α-cristobalite SiO2(101) with 4.9 single silanols per nm², gain peak (mostly the O-H stretch of hydrogen-bonded OH bonded to Ge) in the infrared difference spectrum (after less before, reacting groups only, field normal to the surface, 20 cm-1 line width) of the step Ge-O-H* + Hf(NMe2)4 → Ge-O-Hf(NMe2)3* + HNMe2 (earlier: GeCl4 binds at O-H and loses Cl as HCl, then H2O replaces the grafted group's Cl with OH, releasing HCl (three times)), 1.6 nm² cell | r2SCAN+rVV10 (remark: not checked against measurements; the product may have lower forms) | gain in integrated IR intensity per cell, taken as that of one line of matching height 27 km/mol